When gaseous CFBr (name: bromofluoromethylene) is calculated with ωB97M-V//ωB97X-D3(BJ), the ΔE_relax (cation, neutral geometry → cation geometry) is -0.75 eV and the E(anion, optimized) − E(anion, neutral geometry) is -0.45 eV.
We ran ωB97M-V//ωB97X-D3(BJ) on gaseous Al(OH) (name: hydroxoaluminium) and found that its ΔE_relax (cation, neutral geometry → cation geometry) is -0.12 eV.
We ran ωB97M-V//ωB97X-D3(BJ) on gaseous MoH5 (name: molybdenum pentahydride) and found that its cation relaxation energy (E_rearranged − E_neutral geometry) is -1.68 eV and its E(anion, optimized) − E(anion, neutral geometry) is -0.52 eV.
We ran ωB97M-V//ωB97X-D3(BJ) on gaseous MgF (name: magnesium monofluoride) and found that its ΔE_relax (cation, neutral geometry → cation geometry) is -0.05 eV and its E(anion, optimized) − E(anion, neutral geometry) is -0.04 eV.
We ran ωB97M-V//ωB97X-D3(BJ) on gaseous Hf(O)H (name: hydridooxohafnium) and found that its cation relaxation energy (E_rearranged − E_neutral geometry) is -0.25 eV and its E(anion, optimized) − E(anion, neutral geometry) is -0.03 eV.
We ran ωB97M-V//ωB97X-D3(BJ) on gaseous Ag(allyl) (name: (allyl)silver) and found that its ΔE_relax (cation, neutral geometry → cation geometry) is -0.43 eV and its E(anion, optimized) − E(anion, neutral geometry) is -0.08 eV.
When gaseous Ru(PF3)2 (name: bis(trifluorophosphine)ruthenium) is calculated with ωB97M-V//ωB97X-D3(BJ) (remark: a ground state's spin is unsure), the ΔE_relax (cation, neutral geometry → cation geometry) is -0.63 eV and the E(anion, optimized) − E(anion, neutral geometry) is -0.48 eV.
We ran ωB97M-V//ωB97X-D3(BJ) on gaseous AlHMe2 (name: hydridodimethylaluminium (DMAH)) and found that its ΔE_relax (cation, neutral geometry → cation geometry) is -0.82 eV.
When gaseous nHexNH2 (name: hexylamine) is calculated with ωB97M-V//ωB97X-D3(BJ), the ΔE_relax (cation, neutral geometry → cation geometry) is -0.80 eV.
We ran ωB97M-V//ωB97X-D3(BJ) on gaseous MnBr(CO) (name: bromo(carbonyl)manganese) and found that its ΔE_relax (cation, neutral geometry → cation geometry) is -0.55 eV.
When gaseous NiBr(NH2) (name: amidobromonickel) is calculated with ωB97M-V//ωB97X-D3(BJ) (remark: a ground state's spin is unsure; spin-contaminated; lacks the spin-orbit correction), the ΔE_relax (cation, neutral geometry → cation geometry) is -0.22 eV.
We ran ωB97M-V//ωB97X-D3(BJ) on gaseous NiF (name: nickel monofluoride) and found that its ΔE_relax (cation, neutral geometry → cation geometry) is -0.14 eV.
When gaseous WOCl4(NCMe) (name: (acetonitrile)tetrachlorooxotungsten) is calculated with ωB97M-V//ωB97X-D3(BJ), the ΔE_relax (cation, neutral geometry → cation geometry) is -0.94 eV and the energy of the optimised anion (weakly bound fragments) relative to the anion at the neutral geometry is -0.59 eV.
We ran ωB97M-V//ωB97X-D3(BJ) on gaseous AlMe2(NEt2) (name: (diethylamido)dimethylaluminium) and found that its ΔE_relax (cation, neutral geometry → cation geometry) is -0.49 eV.
When gaseous NCl2 (name: nitrogen dichloride) is calculated with ωB97M-V//ωB97X-D3(BJ), the ΔE_relax (cation, neutral geometry → cation geometry) is -0.24 eV and the energy of the optimised anion (weakly bound fragments) relative to the anion at the neutral geometry is -0.44 eV.
When gaseous AlMeBr2 (name: dibromo(methyl)aluminium) is calculated with ωB97M-V//ωB97X-D3(BJ), the ΔE_relax (cation, neutral geometry → cation geometry) is -0.70 eV.
We ran ωB97M-V//ωB97X-D3(BJ) on gaseous LaMe3 (name: trimethyllanthanum) and found that its ΔE_relax (cation, neutral geometry → cation geometry) is -0.92 eV and its E(anion, optimized) − E(anion, neutral geometry) is -0.03 eV.
When gaseous ZnMe(OCH2CF3) (name: methyl(2,2,2-trifluoroethoxo)zinc) is calculated with ωB97M-V//ωB97X-D3(BJ), the ΔE_relax (cation, neutral geometry → cation geometry) is -0.42 eV.
We ran ωB97M-V//ωB97X-D3(BJ) on gaseous TaCl5(PMe3) (name: pentachloro(trimethylphosphine)tantalum) and found that its ΔE_relax (cation, neutral geometry → cation geometry) is -0.79 eV and its E(anion, optimized) − E(anion, neutral geometry) is -0.36 eV.
We ran ωB97M-V//ωB97X-D3(BJ) on gaseous Si(O)Me (name: methyloxosilicon) and found that its ΔE_relax (cation, neutral geometry → cation geometry) is -0.82 eV and its E(anion, optimized) − E(anion, neutral geometry) is -0.25 eV.
When gaseous IrS3 (name: iridium trisulfide) is calculated with ωB97M-V//ωB97X-D3(BJ) (remark: spin-contaminated; lacks the spin-orbit correction), the cation relaxation energy (E_rearranged − E_neutral geometry) is -0.06 eV.
We ran ωB97M-V//ωB97X-D3(BJ) on gaseous V(OH)3 (name: trihydroxovanadium) and found that its ΔE_relax (cation, neutral geometry → cation geometry) is -0.88 eV and its E(anion, optimized) − E(anion, neutral geometry) is -0.64 eV.
When gaseous GeMe3(NMe2) (name: (dimethylamino)trimethylgermane) is calculated with ωB97M-V//ωB97X-D3(BJ), the ΔE_relax (cation, neutral geometry → cation geometry) is -0.61 eV.
When gaseous RuO2I2 (name: diiododioxoruthenium) is calculated with ωB97M-V//ωB97X-D3(BJ), the cation relaxation energy (E_rearranged − E_neutral geometry) is -0.37 eV and the E(anion, optimized) − E(anion, neutral geometry) is -0.42 eV.
When gaseous GeMe2(OH)2 (name: dihydroxydimethylgermane) is calculated with ωB97M-V//ωB97X-D3(BJ), the ΔE_relax (cation, neutral geometry → cation geometry) is -0.85 eV.
We ran ωB97M-V//ωB97X-D3(BJ) on gaseous Co(OH) (name: hydroxocobalt) (remark: spin-contaminated; not a one-electron transition, so may not be a spectrum's first strong band) and found that its ΔE_relax (cation, neutral geometry → cation geometry) is -0.08 eV.
When gaseous TeMeCl (name: chloro(methyl)tellurium) is calculated with ωB97M-V//ωB97X-D3(BJ), the ΔE_relax (cation, neutral geometry → cation geometry) is -0.06 eV and the E(anion, optimized) − E(anion, neutral geometry) is -1.10 eV.
When gaseous Zr(OH)4 (name: tetrahydroxozirconium) is calculated with ωB97M-V//ωB97X-D3(BJ), the ΔE_relax (cation, neutral geometry → cation geometry) is -0.82 eV.
We ran ωB97M-V//ωB97X-D3(BJ) on gaseous ScMe2(OH) (name: hydroxodimethylscandium) and found that its ΔE_relax (cation, neutral geometry → cation geometry) is -0.68 eV and its E(anion, optimized) − E(anion, neutral geometry) is -0.17 eV.
We ran ωB97M-V//ωB97X-D3(BJ) on gaseous VI (name: vanadium monoiodide) (remark: not a one-electron transition, so may not be a spectrum's first strong band) and found that its ΔE_relax (cation, neutral geometry → cation geometry) is -0.06 eV.
When gaseous SnO2 (name: tin dioxide) is calculated with ωB97M-V//ωB97X-D3(BJ), the ΔE_relax (cation, neutral geometry → cation geometry) is -0.23 eV and the E(anion, optimized) − E(anion, neutral geometry) is -1.03 eV.
When gaseous GeMe3(OPh) (name: trimethyl(phenoxy)germane) is calculated with ωB97M-V//ωB97X-D3(BJ), the ΔE_relax (cation, neutral geometry → cation geometry) is -0.71 eV.